{"compound": "KNa2NbSbO2(PO4)3", "space_group": "Cc, No. 9", "method": "r2SCAN meta-GGA", "mass per unit volume [g/cc]": 3.70, "cohesion energy [eV atom⁻¹]": 5.19}
{"compound": "Ag2Sb4Te3", "space_group": "P-3m1, No. 164", "method": "r2SCAN meta-GGA", "net spin moment [Bohr magnetons per atom]": 0.00}